Computed values

With PBE+D3(BJ), we obtain for ReSeTe (P-3m1) (remark: without LO-TO splitting) a maximum zone-center phonon frequency (no LO-TO splitting) of 244 1/cm.
Calculations on an isolated sheet of GeZrBi<sub>2</sub>Br<sub>2</sub> (in the HfZrBi<sub>2</sub>Br<sub>2</sub> lattice) with MS2 yield a work function φ of 4.2 eV.